Computed values

With DFT (r2SCAN), we obtain for defective monoclinic HfO₂ (P21/c) containing non-charge-compensated O vacancies, 3.12% of O sites (clamping: polar-phase (001) plane at 0% biaxial strain, orientation: lowest in energy for this phase, cell: Hf₃₂O₆₂) (remark: not checked against measurements) an energy relative to the polar o-phase (Pca2_1) film of -44.9 meV per formula unit.
With DFT (LDA), we obtain for Sr-doped polar orthorhombic ZrO₂ (Pca2₁) with Sr on 3.12% of cation sites and charge-compensating vacancies on 1.56% of O sites (polar-phase (001) in-plane lattice, ε∥ = -1%, this phase in its lowest-energy epitaxial orientation, single quasirandom Zr₃₁SrO₆₃ supercell) (remark: not checked against measurements) an energy relative to the polar o-phase (Pca2_1) film of 0.0 meV per formula unit.
Calculations on Al-doped polar orthorhombic ZrO₂ (Pca2₁) with Al on 6.25% of cation sites and charge-compensating vacancies on 1.56% of O sites (polar-phase (001) in-plane lattice, ε∥ = -3%, this phase in its lowest-energy epitaxial orientation, single quasirandom Zr₃₀Al₂O₆₃ supercell) with HSE06 on r2SCAN+rVV10 geometries (remark: not checked against measurements) yield an energy relative to the polar o-phase (Pca2_1) film of -52.5 meV per formula unit.
Calculations on the antipolar Pbca phase of HfO₂ with 6.25% Si substitution on the cation sublattice (polar-phase (001) in-plane lattice, ε∥ = 0%, this phase in its lowest-energy epitaxial orientation, single quasirandom Hf₃₀Si₂O₆₄ supercell) with DFT (PBEsol) (remark: not checked against measurements) yield an energy relative to the polar o-phase (Pca2_1) film of 27.6 meV per formula unit.
Calculations on P21/c HfO₂ with 3.12% of the cations replaced by Ba, charge-balanced by O vacancies at 1.56% site concentration (polar-phase (001) in-plane lattice, ε∥ = -1%, this phase in its lowest-energy epitaxial orientation, single quasirandom Hf₃₁BaO₆₃ supercell) with DFT (PBEsol) (remark: not checked against measurements) yield an energy relative to the polar o-phase (Pca2_1) film of -35.9 meV per formula unit.
Calculations on Ca-doped tetragonal (P42/nmc) ZrO₂ with Ca on 3.12% of cation sites and compensating vacancies on 1.56% of O sites (polar-phase (111) in-plane lattice, ε∥ = -1%, this phase in its lowest-energy epitaxial orientation, single quasirandom Zr₃₁CaO₆₃ supercell) with DFT (r2SCAN) (remark: the same calculation in r2SCAN+rVV10 missed its lab check) yield an energy relative to the polar o-phase (Pca2_1) film of 12.6 meV per formula unit.
With DFT (LDA), we obtain for polar orthorhombic (Pca21) HfO2 with Ce on 6.25% of the cation sites (clamped to the polar phase's (001) plane at -2% biaxial strain, in its own lowest orientation, one quasi-random Hf30Ce2O64 cell) (remark: not checked against measurements) an energy relative to the polar o-phase (Pca2_1) film of -24.7 meV per formula unit.
With DFT (PBEsol), we obtain for Mg-doped polar orthorhombic Hf₀.₅Zr₀.₅O₂ (Pca2₁) with Mg on 3.12% of cation sites and charge-compensating vacancies on 1.56% of O sites (polar-phase (001) in-plane lattice, ε∥ = -3%, this phase in its lowest-energy epitaxial orientation, single quasirandom Zr₁₆Hf₁₅MgO₆₃ supercell) (remark: not checked against measurements) an energy relative to the polar o-phase (Pca2_1) film of -58.8 meV per formula unit.
With DFT (r2SCAN), we obtain for titanium-doped ZrO₂ in the polar Pca2_1 phase, Ti on 6.25% of cation sites (polar-phase (111) in-plane lattice, ε∥ = +2%, this phase in its lowest-energy epitaxial orientation, single quasirandom Zr₃₀Ti₂O₆₄ supercell) (remark: not checked against measurements) an energy relative to the polar o-phase (Pca2_1) film of 0.0 meV per formula unit.
Calculations on La-doped tetragonal (P42/nmc) Hf₀.₅Zr₀.₅O₂ with La on 6.25% of cation sites and compensating vacancies on 1.56% of O sites (polar-phase (111) in-plane lattice, ε∥ = -3%, this phase in its lowest-energy epitaxial orientation, single quasirandom Hf₁₅Zr₁₅La₂O₆₃ supercell) with DFT (PBEsol) (remark: the same calculation in r2SCAN+rVV10 missed its lab check; the tetragonal cell is distorted, and is tetragonal only on average) yield an energy relative to the polar o-phase (Pca2_1) film of -55.7 meV per formula unit.
With HSE06 on r2SCAN+rVV10 geometries, we obtain for P21/c HfO₂ with 3.12% of the cations replaced by Ca, charge-balanced by O vacancies at 1.56% site concentration (polar-phase (001) in-plane lattice, ε∥ = +2%, this phase in its lowest-energy epitaxial orientation, single quasirandom Hf₃₁CaO₆₃ supercell) (remark: not checked against measurements) an energy relative to the polar o-phase (Pca2_1) film of -87.4 meV per formula unit.
Calculations on monoclinic (P21/c) ZrO2 with Sc on 6.25% of the cation sites and compensating vacancies on 1.56% of the O sites (clamped to the polar phase's (001) plane at +3% biaxial strain, in its own lowest orientation, one quasi-random Zr30Sc2O63 cell) with DFT (LDA) (remark: not checked against measurements) yield an energy relative to the polar o-phase (Pca2_1) film of -105.6 meV per formula unit.
With DFT (r2SCAN), we obtain for Ga-doped polar orthorhombic Hf₀.₅Zr₀.₅O₂ (Pca2₁) with Ga on 6.25% of cation sites and charge-compensating vacancies on 1.56% of O sites (polar-phase (001) in-plane lattice, ε∥ = -3%, this phase in its lowest-energy epitaxial orientation, single quasirandom Hf₁₅Zr₁₅Ga₂O₆₃ supercell) (remark: not checked against measurements) an energy relative to the polar o-phase (Pca2_1) film of -55.9 meV per formula unit.
With DFT (PBEsol), we obtain for Y-doped polar orthorhombic ZrO₂ (Pca2₁) with Y on 6.25% of cation sites and charge-compensating vacancies on 1.56% of O sites (polar-phase (001) in-plane lattice, ε∥ = -3%, this phase in its lowest-energy epitaxial orientation, single quasirandom Zr₃₀Y₂O₆₃ supercell) (remark: not checked against measurements) an energy relative to the polar o-phase (Pca2_1) film of -58.2 meV per formula unit.
Calculations on antipolar Pbca-Hf₀.₅Zr₀.₅O₂ with 3.12% of the host cations replaced by calcium and 1.56% of the oxygen sites left vacant to compensate (polar-phase (001) in-plane lattice, ε∥ = -3%, this phase in its lowest-energy epitaxial orientation, single quasirandom Zr₁₆Hf₁₅CaO₆₃ supercell) with r2SCAN+rVV10 (remark: not checked against measurements) yield an energy relative to the polar o-phase (Pca2_1) film of -88.7 meV per formula unit.
Calculations on P21/c Hf₀.₅Zr₀.₅O₂ with 6.25% of the cations replaced by Y, charge-balanced by O vacancies at 1.56% site concentration (polar-phase (111) in-plane lattice, ε∥ = +3%, this phase in its lowest-energy epitaxial orientation, single quasirandom Hf₁₅Zr₁₅Y₂O₆₃ supercell) with DFT (r2SCAN) (remark: not checked against measurements) yield an energy relative to the polar o-phase (Pca2_1) film of -41.2 meV per formula unit.
Calculations on P21/c ZrO₂ with 3.12% of the cations replaced by Mg, charge-balanced by O vacancies at 1.56% site concentration (polar-phase (111) in-plane lattice, ε∥ = +2%, this phase in its lowest-energy epitaxial orientation, single quasirandom Zr₃₁MgO₆₃ supercell) with HSE06 on r2SCAN+rVV10 geometries (remark: not checked against measurements) yield an energy relative to the polar o-phase (Pca2_1) film of -13.2 meV per formula unit.
Calculations on P21/c HfO₂ with 3.12% of the cations replaced by Mg, charge-balanced by O vacancies at 1.56% site concentration (polar-phase (001) in-plane lattice, ε∥ = -2%, this phase in its lowest-energy epitaxial orientation, single quasirandom Hf₃₁MgO₆₃ supercell) with r2SCAN+rVV10 (remark: not checked against measurements) yield an energy relative to the polar o-phase (Pca2_1) film of -34.1 meV per formula unit.
Calculations on antipolar orthorhombic (Pbca) ZrO2 (clamped to the polar phase's (001) plane at +3% biaxial strain, in its own lowest orientation) with r2SCAN+rVV10 (remark: not checked against measurements) yield an energy relative to the polar o-phase (Pca2_1) film of -22.1 meV per formula unit.
With DFT (LDA), we obtain for ZrO₂, tetragonal, S.G. P42/nmc, cation sites 6.25% Y and 6.25% Ta (polar-phase (001) in-plane lattice, ε∥ = 0%, this phase in its lowest-energy epitaxial orientation, single quasirandom Zr₂₈Y₂Ta₂O₆₄ supercell) (remark: the same calculation in r2SCAN+rVV10 missed its lab check) an energy relative to the polar o-phase (Pca2_1) film of 15.3 meV per formula unit.
With DFT (r2SCAN), we obtain for monoclinic (P21/c) Hf0.5Zr0.5O2 with Ge on 6.25% of the cation sites (clamped to the polar phase's (001) plane at -2% biaxial strain, in its own lowest orientation, one quasi-random Hf15Zr15Ge2O64 cell) (remark: not checked against measurements) an energy relative to the polar o-phase (Pca2_1) film of -44.6 meV per formula unit.
With DFT (r2SCAN), we obtain for m-phase Hf₀.₅Zr₀.₅O₂ with P21/c symmetry (polar-phase (001) in-plane lattice, ε∥ = 0%, this phase in its lowest-energy epitaxial orientation, single quasirandom Hf₁₆Zr₁₆O₆₄ supercell) (remark: not checked against measurements) an energy relative to the polar o-phase (Pca2_1) film of -48.2 meV per formula unit.
With DFT (PBEsol), we obtain for the antipolar Pbca phase of Hf₀.₅Zr₀.₅O₂ with 6.25% Ce substitution on the cation sublattice (polar-phase (111) in-plane lattice, ε∥ = +2%, this phase in its lowest-energy epitaxial orientation, single quasirandom Hf₁₅Zr₁₅Ce₂O₆₄ supercell) (remark: not checked against measurements) an energy relative to the polar o-phase (Pca2_1) film of -5.1 meV per formula unit.
With DFT (r2SCAN), we obtain for polar orthorhombic (Pca21) HfO2 with Sr on 3.12% of the cation sites and compensating vacancies on 1.56% of the O sites (clamped to the polar phase's (111) plane at -2% biaxial strain, in its own lowest orientation, one quasi-random Hf31SrO63 cell) (remark: not checked against measurements) an energy relative to the polar o-phase (Pca2_1) film of 0.0 meV per formula unit.